DFT results

(001) rs-MgO/rs-ZnO SL, alternating layers 1 and 1 cation planes thick, mechanically free by r2SCAN+rVV10 (remark: not checked against measurements) => energy with respect to 0.5 rock-salt MgO + 0.5 wurtzite ZnO 68.8 meV per formula unit